Crystal; Symmetry; Case; Functional; Remark; Result
non-crystalline In–Ga–Zn oxide with [In]:[Ga]:[Zn] = 1:1:2; -; "Ga atom (bonded to 4 O; 2.96 Å from the defect) at an O vacancy with one H 2.4 Å away (charge -1; as H on metal; the missing O was bonded to 1 In, 1 Ga and 2 Zn; the metals nearest to the vacant site are Zn at 1.5 Å, Zn at 1.6 Å, In at 2.0 Å, Ga at 3.0 Å and Ga at 3.6 Å)"; LAK on r2SCAN geometries; "such values missed their lab check; a learned potential made the glass; it may ionize in a larger cell; metals trap two of the electrons, and in HSE06 such forms are almost never as stable as charge +1; includes a lasting rearrangement of the glass"; ⁷¹Ga QCC (C_Q) 32.5 MHz
amorphous In-Ga-Zn oxide (In:Ga:Zn = 3:1:2); -; "O atom (bonded to 2 In and 1 Ga; 3.56 Å from the defect) at an O vacancy holding one H (charge -1; as H on metal; the missing O was bonded to 1 In and 3 Zn; nearest metals Zn at 1.7 Å, Zn at 1.9 Å, In at 2.0 Å, Zn at 2.1 Å and Zn at 3.3 Å)"; LAK on r2SCAN geometries; "such values missed their lab check; a learned potential made the glass; it may ionize in a larger cell; metals trap two of the electrons, and in HSE06 such forms are almost never as stable as charge +1"; ¹⁷O C_Q 4.60 MHz
GaAlAs₂ (P-4m2) doped with silicon to 6.8×10²⁰ cm⁻³ (6.25% of the gallium sites); -; non-SOC calculation, ordered alloy host at its undoped r2SCAN lattice constants, periodic neutral impurity array; r²SCAN; "the same calculation in HSE06 missed its lab check; the sampled k-points may miss some valleys"; "increase in the optical gap ΔE_g,opt (undoped host, equal electron density in jellium) 0.365 eV; conductivity effective mass of the undoped host with an equal electron concentration in jellium 0.329 m_0; unscreened ħω_p (undoped host, same electron count, jellium background) 1.69 eV"
reaction H₂* → 2 H* on Ru(0001) precovered with 3.1 Me-amd per nm²; -; 1.59 nm² cell, Me-amd: N,N'-dimethylacetamidinate; optB88-vdW//rev-vdW-DF2; "the same calculation in rev-vdW-DF2 missed its lab check on clean surfaces' barriers; an adsorbed state may be short-lived; no saddle was found on the path"; barrier along the proposed path, relative to the adsorbed reactant 0.03 eV
cubic yttrium oxide; Ia3̄, no. 206; Ge-Ge pair (Ge_{Y}–Ge_{Y}), most favourable atomic arrangement for each defect charge; r²SCAN; not checked against measurements; "relaxation volume in charge state 0 -5.9 Å³; minimum dE_f/dε over defect orientations for biaxial tensile strain in the (001) plane, charge state 0 26 meV/%; largest (most positive or least negative) strain derivative of the formation energy among defect orientations, (001) biaxial tension, q = 0 75 meV/%; strain derivative of the defect formation energy for uniaxial stress along [110] (tensile strain positive), charge state 0, minimum over defect orientations -5 meV/%; dE_f/dε for uniaxial stress ∥ [110] (ε > 0 in tension, q = 0, max. over orientations) 55 meV/%"
H-covered InN(0001̄) surface; -; reaction GaH(g) + H* → GaH2* (insertion in a surface bond) at a surface N atom, three out of four top-layer atoms carry H, 1.30 nm² simulation cell; r2SCAN+rVV10; not checked against measurements; "binding energy before reaction (negative if bound) -1.72 eV; energy change on going from the separated reactants to the product -1.68 eV"
corundum (alumina); -; interstitial W, μ_tot(q = +1) = 1 μB, μ_tot(q = 0) = 0 μB; DD-r2SCAN; such values missed their lab check; "vertical emission energy for radiative electron capture at charge state +1 1.55 eV; vertical photoionization energy for electron emission from charge state 0 3.83 eV; vertical emission energy for recombination of a valence band hole with the defect in charge state 0 6.32 eV; vertical photoionisation energy for hole release from charge state +1 8.60 eV"
cobalt disilicide; Fm3̄m, no. 225; random substitution of cobalt by copper, concentration 9% on the cobalt sublattice, 2.9 per 100 sites overall; PBEsol; -; "typical d_NN(Cu–Cu) 3.79 Å; typical nearest-neighbor distance from Cu to Co 3.75 Å; typical nearest-neighbor distance from Cu to Si 2.35 Å; typical d_NN(Co–Co) 3.75 Å; typical nearest-neighbor distance from Co to Si 2.28 Å; typical d_NN(Si–Si) 2.63 Å"
amorphous Ga2O3; -; "O atom (bonded to 3 Ga; 3.69 Å from the defect) at an O vacancy (charge +2; the missing O was bonded to 2 Ga; nearest metals Ga at 2.5 Å, Ga at 2.9 Å, Ga at 3.2 Å, Ga at 3.4 Å and Ga at 3.6 Å)"; r²SCAN; "such values missed their lab check; a learned potential made the glass; includes a lasting rearrangement of the glass"; "¹⁷O C_Q 4.26 MHz; quadrupolar asymmetry 0.31"
uncovered (111) face of rhodium; -; "surface Rh atom (bonded to 9 Rh, and to 2 C of the adsorbate; 0.2 Å above the adsorbate-free surface's top heavy atom) beside intact adsorbed CpH, adsorbed at an areal density of 1.01/nm²"; r2SCAN on r2SCAN+rVV10 geometries; -; "ground-state Bader charge of Rh 0.06 e; Bader charge on core-ionised Rh, counting the hole's positive charge -0.06 e"
H₃PO₄-induced splitting of the Si–N bond in a water-solvated silicon nitride cluster (SiF₃-NHSiH₃); -; associative pathway, 2 additional explicit waters, etchant concentration 1 mol/L; LC-ωPBE-D3(BJ)/SMD//B3LYP-D4; "this method missed its lab check; no saddle was found, so a constrained structure stands in for it"; ΔG(separated reactants → Si-N cleavage TS3) at 25 °C 15.4 kJ/mol
amorphous In-Ga-Zn oxide (In:Ga:Zn = 1:3:6); -; "Zn atom (bonded to 4 O and 1 H; to 4 O without the defect; 1.85 Å from the defect) at an O vacancy holding one H (charge +1; as H on metal; the missing O was bonded to 2 Ga and 2 Zn; nearest metals Zn at 1.8 Å, Ga at 1.9 Å, Ga at 2.4 Å, Zn at 2.4 Å and Ga at 3.5 Å)"; r²SCAN; "such values missed their lab check; a learned potential made the glass"; "⁶⁷Zn quadrupolar coupling constant C_Q -16.5 MHz; quadrupolar asymmetry 0.50"
amorphous HfO2 with 6.7 OH per nm²; -; "Cl atom (bonded to Nb; Cl-Nb 2.31 Å) of intact adsorbed NbCl5, coverage 0.84 per nm²"; PBEsol ΔSCF on r2SCAN+rVV10 geometries; "not checked against measurements; one small patch, and a learned potential made the glass; a bond of the surface opens"; ΔBE Cl 2p3/2 vs. gaseous NbCl₅ reference averaged over 5 Cl atoms bonded to Nb -2.27 eV
non-crystalline In–Ga–Zn oxide with [In]:[Ga]:[Zn] = 1:2:1; -; "O vacancy holding one H (charge 0; as H on metal; the missing O was bonded to 2 In and 1 Ga; nearest metals Ga at 2.0 Å, In at 2.1 Å, In at 2.2 Å, In at 3.2 Å and Zn at 3.3 Å)"; HSE06 on r2SCAN geometries; "not checked against measurements; a learned potential made the glass; it may ionize in a larger cell; this form is never the stable one in HSE06"; "standard deviation σ of the entire In, Ga and H hyperfine pattern in ESR 426.3 mT; standard deviation of the full EPR spectrum due to In, Ga and H hyperfine splittings excluding the largest-contributing nucleus 117.4 mT; spin-density participation ratio normalised to a cell of about 170 atoms 0.041"
α-Ga₂O₃ (R-3c) with 1.04 % of the O atoms substituted by Cl, i.e. 6.5×10²⁰ Cl per cm³; -; neutral dopants in a periodic supercell, undoped r2SCAN lattice parameters, without SOC; r²SCAN; not checked against measurements; free-electron density normalized to the dopant density (n/N_dop) 1
splitting of Ru(PF₃)₃* into Ru(PF₃)₂* + PF₃* on the mixed aluminum/ruthenium-terminated RuAl(110) surface; -; -; harmonic transition-state theory on r2SCAN+rVV10//rev-vdW-DF2; "the same calculation in rev-vdW-DF2 missed its lab check on barriers; the slab's lower magnetic state isn't used"; "decadic logarithm of the forward rate coefficient in s⁻¹ at 200 °C 10.1; decadic logarithm of the forward rate coefficient in s⁻¹ at 300 °C 10.6; decadic logarithm of the forward rate coefficient in s⁻¹ at 400 °C 10.9"